PBEsol run on BeP2 [C2/c], In substituting for P (site 2 of 5), 1 in 32 finished: substitution energy = 2.33 eV
PBEsol run on ZrCuGa [F-43m], Sc substituting for Zr, 1 in 8 finished: substitution energy = 0.27 eV
PBEsol run on Hf4C2SbTe [P-6m2], B substituting for C, 1 in 8 finished: substitution energy = 0.44 eV
PET-MAD-S 1.6 (machine-learned potential) run on RbCdCO3F [P-6c2], K substituting for Rb, 1 in 6 finished: substitution energy = -0.04 eV
r2SCAN+SOC run on Ti6Ga2N [P4/mmm], Ga-site Hg (Hg_{Ga}), 1 in every 8 substituted finished: substitution energy = 0.41 eV
r2SCAN run on L21 MnCo2Al, Mn-site Mo (Mo_{Mn}), 1 in every 8 substituted finished: substitution energy = -0.07 eV
PET-OMat-S (machine-learned potential) run on NbCo4Al [F-43m], Cd substituting for Al, 1 in 4 finished: substitution energy = 1.44 eV
PBEsol run on Hf3ZrO [Pm-3m], N substituting for O, 1 in 8 finished: substitution energy = 1.46 eV
PET-OMat-S (machine-learned potential) run on MgCdZn2Te4 [Amm2], Zn-site In (In_{Zn}), 1 in every 8 substituted finished: substitution energy = 0.64 eV
BEEF-vdW run on Sc6SbSe5 [C2/m], Te substituting for Se (site 1 of 3), 1 in 20 (remark: doubtful: it includes the strain energy of another functional's geometry) finished: substitution energy = 1.12 eV
BEEF-vdW run on HfRh2Ga [I4/mmm], Rh-site Pt (Pt_{Rh}), 1 in every 16 substituted (remark: doubtful: it includes the strain energy of another functional's geometry) finished: substitution energy = 0.10 eV
r2SCAN+rVV10 run on Li2NbVSe4 [P-6m2], Li-site Na (Na_{Li}), 1 in every 8 substituted finished: substitution energy = 0.44 eV